A Ga_{B} center in lithium tetracyanoborate in P-43m, no. 215 (1 out of 4) was studied in optB88-vdW, where its calculated maximum gap around the Fermi energy equals 6.285 eV and its calculated gap between the highest occupied and lowest unoccupied levels equals 6.285 eV.
Ca4AuGa3 in Pmm2, no. 25 was studied in r2SCAN, where its unit cell dimension a equals 4.173 Å, its b equals 4.394 Å and its c equals 11.29 Å.
The (001) face of cadmium hexafluorozirconate in Fm-3m, no. 225 (12.7 Å thick) was studied in HSE06, where its average nearest-neighbour interatomic distance equals 2.028 Å, its z_max − z_min of the slab's atomic positions equals 12.48 Å and its shortest interatomic distance d_min equals 1.906 Å.
Within r2SCAN, the (10-10) face of LaNi2Ga in P63/mmc, no. 194 (10.8 Å thick) is found to have a surface energy σ of 1.67 J m⁻².